First-principles data

LaYPt₄Si₄ [Cmmm, no. 65], neutral silicon antisite on the platinum site (SiPt) (site 1 of 2), 30-atom cell, μi = μi(pure element)
functional: r2SCAN
remark: doubtful: it includes the strain energy of another functional's geometry
ΔEf: 1.4 eV